formula & space group & case & method & remark & change in the rigid work of separation per H atom (from the pure crystal's) [eV] & peak traction (in rigid separation, estimated at r2SCAN's peak opening) [GPa] & relative change in the peak traction (from the pure crystal's, estimated at r2SCAN's peak opening) [%] \\
\hline
hexagonal Ga1 N1 & P6$_{3}$mc, hexagonal & decohesion at a (10-10) layer of interstitial hydrogen atoms, wurtzite structure, 3.02 H per nm² or 1 per 2 primitive cells of the plane, neutral cell, cut between atomic planes 1.84 Å apart, with Ga and N outermost on both sides & PBEsol on rescaled r2SCAN geometries & not checked against measurements & -3.12 & 26.3 & -27.1 \\